## WMoP2Br2 (space group P3m1)
GW (G0W0@HSE06) results
calculated electronic band gap: 0.51 eV

## TaAs (space group I41md)
BLYP results
calculated electronic band gap: 0.00 eV

## ZrTiIr (space group Imma)
DFT-PBEsol results
calculated electronic band gap: 0.00 eV

## InSb2Se, nanosheet, parallel-stacked bilayer, Sb on top of Sb
mBEEF results
calculated electronic band gap: 0.00 eV

## YSiGe (space group P2/c), 2 + 2 superlattice
DFT-HSE06 results
calculated electronic band gap: 0.00 eV

## InAlSb2 (space group P63mc)
DFT-PBEsol results
calculated electronic band gap: 0.00 eV

## Ru2BC (space group P-6m2), 3 + 3 superlattice
MS-PBEl results
calculated electronic band gap: 0.00 eV

## NaTaO3 (space group R3c)
DFT-HSE06 results
calculated electronic band gap: 4.34 eV
lab value: NaTaO3 (orthorhombic perovskite, Pnma): band gap 4.0 eV